Calculated properties

HSE06 predicts that the boron–hydrogen complex (B(N)–H(i)) in hexagonal boron nitride (at the measured lattice, charge 0, spin 1/2, about Cs symmetry, nucleus: B with 3 N at 1.44 to 1.45 Å, 3.96 Å from the atom with the most spin, mean of 2 alike) has an e²qQ/h for ¹¹B of 3.68 MHz, a η_EFG of 0.05, a spin-up minus spin-down electron count in the atom's Voronoi cell of 0.008 electrons, a s-projected spin magnetization within the atom's PAW sphere of 0.002 electrons and a Np↑ − Np↓ in the atom's PAW sphere of 0.006 electrons.
r2SCAN gives V_O with NH added near the interface of o-HfO2(100) on a-SiO2 (offset 0.3 Å from interface no. 1 toward the interior of the orthorhombic HfO2) (remark: one site in one model; a nearby site is lower; a lower state of another sort isn't counted; includes a wider rearrangement of the stack; its depth differs with its charge; not checked against measurements) an EB vs. free NH radical, positive if bound, constant charge +2 of 1.90 eV.
optB86b-vdW predicts that 4L GaSe (AbbA/BccB/AbbA/BaaB) (bottom-up stacking notation, uppercase anions) (remark: not checked against measurements) has a difference in mean electrostatic potential at the atomic sites (layer 2 minus layer 1, counted from the bottom) of -13.3 mV, a difference in mean electrostatic potential at the atomic sites (layer 3 minus layer 2, counted from the bottom) of 25.5 mV and a difference in mean electrostatic potential at the atomic sites (layer 4 minus layer 3, counted from the bottom) of -12.2 mV.
TASK predicts that V_O with NH added, near the amorphous ZrO2/amorphous Al2O3 interface (0.1 angstroms inside the Al2O3 (amorphous) from interface 1) (remark: one site in one model; a metastable level in HSE06; the same calculation in HSE06 missed its lab check) has a +2/+1 trap level above the valence band edge of amorphous ZrO2 of 1.66 eV.
HSE06 on r2SCAN+rVV10 geometries gives Ca and Nb co-doped wurtzite GaN (33.3% and 16.7% of cation sites, respectively) (cell relaxed to zero stress, single Ga24Ca16Nb8N48 SQS, lowest-energy polarization inversion path found with no imposed uniformity, 48 f.u.) a calculated bandgap (at the transition state) of 2.09 eV.
HSE06 ΔSCF gives an added Sn atom (bonded to 5 O at 1.95 to 2.18 Å; 0.1 Å into the amorphous Al2O3 from the interface) at Sn on Ga's site with added H (charge +2; 0.6 Å into the amorphous InGa3Zn2O8 from the interface) in a stack of a-Al2O3/a-InGa3Zn2O8 stack (remark: atoms' shifts narrowly missed their lab check; one small model of the interface; includes a wider rearrangement of the stack; an unsure alignment) a core-level Sn 3d5/2 binding energy (on a scale that puts the mean O 1s line of the amorphous Al2O3 at 531 eV, calibrated to one measured line of each element) of 487.64 eV.
LAK on r2SCAN geometries gives an O atom (bonded to 3 In and 1 Zn; 3.49 Å from the defect) at an O vacancy (charge +2; the missing O was bonded to 2 In and 1 Zn; nearest metals In at 2.3 Å, Zn at 2.4 Å, In at 2.6 Å, Zn at 2.9 Å and In at 3.1 Å) in amorphous In-Ga-Zn oxide (In:Ga:Zn = 4:1:1) (remark: such values missed their lab check; a learned potential made the glass) an electric quadrupole coupling constant C_Q of the O-17 nucleus of -0.86 MHz.
r2SCAN on r2SCAN+rVV10 geometries predicts that the reaction Si-Si + NH3 → Si-NH2 + H-Si of one molecule with one Si-Si bond in amorphous Si52N56H16 (a model of Si-rich SiN:H at 13 at.% H concentration) (for a typical Si–Si bond of 2.34 Å, with 3 N and 1 Si neighbors on the attacked atom and 2 N and 2 Si on the leaving atom, whose other bonds make angles of 98°, 118° and 121° with this bond) (remark: barely checked against measurements; the glass is a bond-switching model; other bonds change too; probably about 0.2 eV too low, to judge by coupled cluster on molecules; includes the molecule's move from another atom, where it may react more easily; leaves out any barrier to the bond's final parting) has an activation energy Ea from the lowest-energy pre-reaction state at the bond of 1.34 eV.
RPBE gives a single Cl atom adsorbed on Cu(110) (remark: the same calculation in r2SCAN+rVV10 missed its lab check on barriers) an activation energy for adatom hopping along the easiest direction of 0.289 eV.
DD-PBE0 on HSE06 geometries predicts that the silicon–tungsten complex (SiHf–WHf) in ordered Hf0.5Zr0.5O2 [Pc] (polar orthorhombic phase, Hf and Zr in alternate (001) planes, charge +1, spin 1/2, about C1 symmetry, nucleus: Zr with 7 O at 2.05 to 2.26 Å, 3.38 Å from the atom with the most spin) (remark: not checked against measurements) has a ⁹¹Zr quadrupole coupling constant CQ of -21.1 MHz.
B3LYP-D4/C-PCM predicts that the first intermediate in the aqueous cleavage of the Si-C bond of SiF3-CH=CH2 (a cluster model of a low-k film, as made or after a plasma) by F⁻ (3 further explicit waters, etchant at 1 mol/L, associative path; at this point: adduct) has a Si–C(leaving group) distance of 1.859 Å.
HSE06 predicts that the gold–manganese complex (Au(Si)–Mn(i)) in c-silicon (charge 0, spin 2, about Cs symmetry, nucleus: Au with 4 Si at 2.33 to 2.47 Å and 1 Mn at 2.54 Å, part of the defect, 2.54 Å from the atom with the most spin) (remark: transition-metal guests' couplings missed their lab check; sensitive to the k-mesh; rough, as it's sensitive to the k-mesh; the orbital term is left out, and may be large) has a ¹⁹⁷Au hyperfine A-tensor eigenvalue closest to zero of 0.12 MHz, an intermediate-magnitude principal value of the ¹⁹⁷Au hyperfine tensor of 8.47 MHz, a principal component of the ¹⁹⁷Au HFC tensor with the largest absolute value of 12.0 MHz and a core-polarisation part of the ¹⁹⁷Au Fermi-contact coupling of 1.03 MHz.
RPBE on rescaled r2SCAN geometries predicts that C trapped at a vacancy of Mo in Mo3Al [Pm-3n] (remark: not checked against measurements) has a log₁₀ cv for 50% C trapping at 100 °C (cv in vacancies per host atom) of -22.3, a log₁₀ cv for 50% C trapping at 400 °C (cv in vacancies per host atom) of -12.7 and a log₁₀ cv for 50% C trapping at 800 °C (cv in vacancies per host atom) of -8.3.
r2SCAN on r2SCAN+rVV10 geometries predicts that a free-standing (001) film of 6 cation layers cut from polar orthorhombic (Pca21) ZrO2 (polar axis c, 1×2 cell, with 2 × (OH⁻ added on the positive face and H⁺ added on the negative face), doped with 1 N for O and 1 F for O per 53 Å² cell, dopants in the outermost cation layer at the polarization's negative face) (remark: not checked against measurements; sensitive to the arrangement of H) has a change in the vacuum level difference across the slab relative to the undoped slab (positively polarised face minus negatively polarised face) of -0.75 eV.
r2SCAN-D4//ωB97X-D3(BJ) predicts that the exit-channel complex of the gas-phase Mo(CH3)F5 + Al(CH3)3 → Mo(CH3)2F4 + Al(CH3)2F ligand exchange (spin singlet) (remark: not checked against measurements) has an enthalpy relative to the separated reactants at 298 K of -220.3 kJ mol⁻¹.
r2SCAN+rVV10 with HSE06 band edges + a hydrogenic model with r2SCAN's band mass predicts that an interstitial potassium atom (K(i)) in 2H-molybdenum diselenide (remark: a lower state may be missing) has a trap level Et − Ev (+/0) of 1.34 eV and a trap depth Ec − Et (+/0) of 0.05 eV.